DFT results

| formula | symmetry | system | expt. | theory | remark | result |
|---|---|---|---|---|---|---|
| HfNb$_2$Mo(015) | #71 | - | - | DFT-r2SCAN | - | surface energy 2.4 J/m² |
| Cs$_2$CdTe$_2$ | #72 | - | - | DFT-r2SCAN | - | electronic permittivity by r2SCAN 4.39 |
| ScAlCO | R-3m | - | - | r2SCAN+rVV10 | - | shear modulus 131 GPa; Young's modulus 318 GPa |
| SrGa$_2$O$_4$ | #14 | start: r²SCAN | SrGa2O4 (phase not stated): optical gap = 4.7 eV (optical absorption) | GW (G0W0@r2SCAN) | - | computed band gap 5.9 eV |
| CoB$_2$O$_4$ | #15 | - | - | r2SCAN+U | - | energy of formation -2.3 eV per atom |
| Th$_2$CI$_3$(40-3) | #12 | - | - | r2SCAN+D4 | - | surface energy 0.1 J/m² |
| CaRhIn$_4$(211) | #51 | - | - | DFT-r2SCAN | on (211), C next to Rh, H to Ca and Rh | energy of CH4's fragments side by side in r2SCAN 0.29 eV |
| Cd$_5$Te$_4$Se | #156 | interstitial O (O$_{\mathrm{i}}$) | - | DFT-r2SCAN | - | binding energy of one added O atom 0.30 eV; volume that one added O atom takes up 8.3 Å³; change of the cell's net moment with one O atom added 0.00 μB |
| Sc2WO6 | Pbcn | - | - | DFT-HSE06 | - | computed band gap 4.4 eV |
| C2N2 | Pbca | - | - | r2SCAN+rVV10 | - | density-of-states mass of the electrons 2.36 mₑ; density-of-states mass of the holes 4.17 mₑ; electrons' least distance to the next band, among the states near their edge 0.11 eV; electron mass in the lightest direction 1.55 mₑ; electron mass in the heaviest direction 3.63 mₑ; distance from the electrons' edge to the other spin's 0.00 eV |
| Bi2Ga4O9 | Pbam | - | - | derived from a search for surface states (r2SCAN) | may differ on a face or cut of like energy; the crystal distorts in a learned potential | share of the crystal's semilocal gap that the face keeps 90 % |
| Eu$_3$HgO(110) | #221 | - | - | DFT-r2SCAN | - | work function 2.5 eV |